crystal	system	method	remark	result
CH$_3$CH$_2$CHC* dissociation to CH$_3$CHCHC* + H* at the (10$\bar{1}$1) surface of ruthenium	-	harmonic transition-state theory on r²SCAN+rVV10//rev-vdW-DF2	the same calculation in rev-vdW-DF2 missed its lab check on barriers	log10 of the forward rate constant in s⁻¹ (200 °C) 12.2; log10 of the forward rate constant in s⁻¹ (300 °C) 12.3; log10 of the forward rate constant in s⁻¹ (400 °C) 12.4; log10 of the backward rate constant in s⁻¹ (300 °C, per site at unit coverages) 6.2
Mo(C$_6$H$_6$)$_2$* dissociation into Mo(C$_6$H$_6$)* and C$_6$H$_6$* on Mo(110) with 4.6 preadsorbed NH per nm²	periodic surface cell of 1.75 square nanometres	harmonic transition-state theory on optB88-vdW//rev-vdW-DF2	the same calculation in rev-vdW-DF2 missed its lab check on clean surfaces' barriers; the saddle is mainly another motion than the bond's breaking; may be too fast, as any rise to the separated fragments isn't counted	log10 of the forward rate constant in s⁻¹ (200 °C) 1.7; log10 of the forward rate constant in s⁻¹ (300 °C) 3.7; log10 of the forward rate constant in s⁻¹ (400 °C) 5.0